rVV10 gives a sheet of Hf3VS2Se6 (space group Cm) (1 layer) a work function φ of 5.69 eV. r2SCAN meta-GGA predicts that the Ti₄NbGa₃ (101) surface (space group I4/mcm) (film thickness 6.7 Å) (remark: doubtful) has a work function φ of 3.86 eV.